Calculated properties

crystal	space group	case	experiment	method	remark	result
Re6RuOs intermetallic	P-6m2, hexagonal	-	-	DFT-HSE06	-	magnetic moment per atom 0.00 μ_B/atom
SiAs5	P2/m, monoclinic	gap: HSE06, wavelength: 589, thickness: 500	-	r²SCAN with independent particles and HSE06's gap	-	spread in the absorption edge across light polarizations 1.08 eV; absorption coefficient at 589 nm 7.29 per μm; maximum theoretical power conversion efficiency (PCE) of a solar absorber layer 500 nm thick 22.3 %; independent-particle electronic dielectric constant 11.34
Mn2Co4GeSi	Amm2, orthorhombic	-	-	DFT-r2SCAN	-	magnetic moment per atom 1.25 μ_B/atom
Lu3SiSe2	Immm, orthorhombic	-	-	DFT-r2SCAN	-	shear modulus μ 55.2 GPa; elastic modulus 135 GPa
zinc antimonide (ZnSb2)	P21/c, monoclinic	temperature: 300	-	Boltzmann equation in r²SCAN+rVV10	-	average κL at 300 K (BTE, r2SCAN) 6.75 W m-1 K-1; smallest principal value of the lattice thermal conductivity tensor at 300 K from the Boltzmann transport equation with r²SCAN 5.56 W m-1 K-1; r2SCAN Boltzmann-transport lattice thermal conductivity anisotropy (highest/lowest direction) at 300 K 1.61; mean relative phonon linewidth at 300 K (BTE, r2SCAN) 0.99 %; ratio of coherence conductivity κc to total lattice thermal conductivity κL at 300 K (BTE with the r2SCAN functional) 1.85 %
lithium copper oxide (LiCuO2)	P21/c, monoclinic	-	-	DFT-HSE06	-	magnetic moment per atom 0.00 μ_B/atom
barium niobium oxide (BaNbO3)	P23, cubic	-	-	r²SCAN, for the best-conducting or the mean polarisation	-	interband onset energy (interband ε₂ = 1, best-conducting or average polarisation) 0.48 eV
NaLiV2Mo2O12	P-1, triclinic	-	-	DD-r²SCANH with spin-orbit coupling	-	calculated electronic band gap 5.24 eV
lutetium copper oxide (LuCuO2)	P63/mmc, hexagonal	-	-	r²SCAN+U	-	magnetic moment per atom 0.00 μ_B/atom
Sc2AsTe	P63/mmc	-	-	DFT-PBEsol	-	calculated electronic band gap 0.00 eV
Au2In3 intermetallic	P-3m1, trigonal	-	-	DFT-r2SCAN	-	E_form -0.23 eV atom⁻¹
CaHf2O2N2	R-3m, rhombohedral	-	-	rev-vdW-DF2	-	E_form -2.51 eV atom⁻¹
yttrium cobalt oxide (Y3CoO)	Pnma, orthorhombic	-	-	DFT-r2SCAN	-	E_form -1.31 eV atom⁻¹
La3Al5O12 garnet	-	-	-	DFT-r2SCAN	-	shear modulus μ 95 GPa; elastic modulus 240 GPa
hafnium ruthenium phosphide (HfRuP)	Pnma, orthorhombic	-	-	DFT-r2SCAN	-	magnetic moment per atom 0.00 μ_B/atom
10H-SiC	P3m1, trigonal	-	-	DFT-r2SCAN	-	dh 0.1 pC/N; minimum principal strain per unit electric field along the polar axis 0.0 pC/N; largest shear piezoelectric strain constant 0.1 pC/N; largest squared coupling factor of the thickness-shear mode 0.0 %
lanthanum copper oxide (La8Cu7O19)	C2/c, monoclinic	-	-	r²SCAN+U	-	shear modulus μ 65 GPa; elastic modulus 169 GPa
TiPt2Zn intermetallic	Fm-3m, cubic	-	-	r²SCAN, with independent particles	-	film extinction coefficient at 193 nm 2.33; n_film(193 nm) 1.33; layer thickness d (OD = 3, λ = 193 nm) 47 nm
indium bismuth arsenide (In2BiAs2)	P-6m2, hexagonal	(0001) surface plane	-	r²SCAN+rVV10	-	specific surface energy 0.51 J m-2
tantalum nickel boride (TaNi2B2)	I4/mmm, tetragonal	(112) surface plane, no spin	-	DFT-PBEsol	-	specific surface energy 2.84 J m-2
Zn2FeWO6	P1	-	-	r²SCAN+U	-	maximum on-site magnetic moment 3.41 μ_B; magnetisation μ0M 0.00 T; magnetic energy difference ΔE = E_other − EFM (lowest-energy other order) -4 meV per magnetic atom
gallium nitride (Ga7N6)	R3m, rhombohedral	-	-	DFT-r2SCAN	-	calculated density 6.13 g cm⁻³; E_hull (compound itself excluded from the hull) 28 meV atom⁻¹; E_coh 4.31 eV atom⁻¹; total DOS at the Fermi energy 0.03 per eV per atom
Pt2Au2Be	P63/mmc	-	-	DFT-r2SCAN	-	calculated density 17.72 g cm⁻³; E_coh 4.70 eV atom⁻¹; total DOS at the Fermi energy 0.343 per eV per atom
AgAu2Ge2Si3P6	I-42m	-	-	DFT-r2SCAN	-	shear modulus μ 47 GPa; elastic modulus 119 GPa
copper selenide (Cu2Se)	P43212, tetragonal	-	Cu2Se (berzelianite, cubic, Fm-3m): density = 6.71 g/cm³ (specific gravity of mineral); Cu2Se (phase not stated): cohesive energy = 3.34 eV per atom (heats of formation)	r²SCAN+rVV10	-	calculated density 7.10 g cm⁻³; E_hull (compound itself excluded from the hull) 66 meV atom⁻¹; E_coh 3.74 eV atom⁻¹
magnesium indium aluminum sulfide (MgInAlS4)	I-4, tetragonal	-	-	r²SCAN+rVV10	-	shear modulus μ 19 GPa; elastic modulus 49 GPa
Sc2AsSe	P4/mmm, tetragonal	-	-	DFT-r2SCAN	-	E_form -1.75 eV atom⁻¹
Zn3H2Br4	Fdd2, orthorhombic	-	-	DFT-HSE06	-	V/N 26.8 Å^3/atom
Sc4PdAu5 intermetallic	P4/mmm, tetragonal	-	-	r²SCAN, for the best-conducting or the mean polarisation	above a zero of ε1 at 1.55 eV that is too damped to count	lowest plasmon energy (best-conducting or mean polarization) 11.58 eV
Na3SnBi2	Cmcm	-	-	DFT-r2SCAN	-	V/N 27.5 Å^3/atom
potassium magnesium telluride (K2Mg3Te4)	Cm, monoclinic	-	-	r²SCAN+rVV10	-	shear modulus μ 10 GPa; elastic modulus 25 GPa
Be3AlAsTe3	Pmn21, orthorhombic	(230) surface plane	-	DFT-r2SCAN	-	specific surface energy 0.39 J m-2